DFT results

With r2SCAN meta-GGA, we obtain for rhombohedral NaNbSe$_3$ (space group R3c, no. 161) a formation enthalpy of -0.89 eV per atom.
With SCAN, we obtain for monoclinic Ga$_2$Al$_2$N$_3$As (space group Pm, no. 6) (remark: doubtful: it includes the strain energy of another functional's geometry) a formation enthalpy of -0.71 eV per atom.
Calculations on tetragonal ScSi$_2$TaO$_8$ (space group I$\bar{4}$m2, no. 119) with DFT (PBE) (remark: doubtful: it includes the strain energy of another functional's geometry) yield a formation enthalpy of -2.86 eV per atom.
With DFT (PBEsol), we obtain for NiAl6 (space group I4/mmm) a formation enthalpy of -0.19 eV per atom.
Calculations on rhombohedral Ba$_3$RhMn$_2$O$_9$ (space group R3m, no. 160) with rSCAN (remark: doubtful: it includes the strain energy of another functional's geometry) yield a formation enthalpy of -2.36 eV per atom.
With r²SCAN+rVV10, we obtain for MgGe2SiO5 (space group P3m1) a formation enthalpy of -1.64 eV per atom.
Calculations on tetragonal Mn$_4$Hf$_4$Ge$_7$ (space group I4/mmm, no. 139) with DFT (PBE) yield a formation enthalpy of -0.48 eV per atom.
Calculations on breathing pyrochlore CuInCr$_4$S$_8$ with DFT (PBE) yield a formation enthalpy of -0.69 eV per atom.